Simulation summary

antipolar orthorhombic (Pbca) ZrO2 with La on 12.5% of the cation sites and compensating vacancies on 3.12% of the O sites, with the dopants filling adjacent cation planes in turn, normal to the polar phase's b axis, fully relaxed Zr<sub>28</sub>La<sub>4</sub>O<sub>62</sub> supercell / r²SCAN+rVV10 / average effective coordination number of La 6.8 / average length of bonds to La 2.402 angstrom / average effective coordination number of Zr 6.6 / average length of bonds to Zr 2.147 angstrom / average effective coordination number of O 3.3 / average length of bonds to O 2.159 angstrom
polar o-HfO<sub>2</sub> with 6.25% of the cations replaced by La and 1.56% of the O sites left vacant as compensation, (001) film, -3% epitaxial strain, one Hf<sub>30</sub>La<sub>2</sub>O<sub>63</sub> SQS supercell / r²SCAN+rVV10 / average effective coordination number of La 6.6 / average length of bonds to La 2.387 angstrom / average effective coordination number of Hf 6.6 / average length of bonds to Hf 2.106 angstrom / average effective coordination number of O 3.3 / average length of bonds to O 2.109 angstrom
polar o-Hf<sub>0.5</sub>Zr<sub>0.5</sub>O<sub>2</sub> with 6.25% of the cations replaced by La and 1.56% of the O sites left vacant as compensation, (111) film, +2% epitaxial strain, one Hf<sub>15</sub>Zr<sub>15</sub>La<sub>2</sub>O<sub>63</sub> SQS supercell / r²SCAN+rVV10 / average effective coordination number of La 6.6 / average length of bonds to La 2.411 angstrom / average effective coordination number of Hf 6.6 / average length of bonds to Hf 2.142 angstrom / average effective coordination number of Zr 6.4 / average length of bonds to Zr 2.148 angstrom